DFT results

Within DFT-HSE06, the boron-silicon pair (B_{Si}–Si_{i}) in Si (charge 0, spin 1/2, about Cs symmetry, nucleus: Si with 4 Si at 2.35 to 2.36 Å, 5.61 Å from the atom with the most spin, mean of 2 alike) (remark: this charge is never the stable one) is found to have an integrated spin magnetization in the atom's Voronoi volume of 0.021 electrons, a s contribution to the site's PAW-sphere spin magnetisation of 0.003 electrons and a p-orbital spin population in the atom's PAW sphere of 0.006 electrons.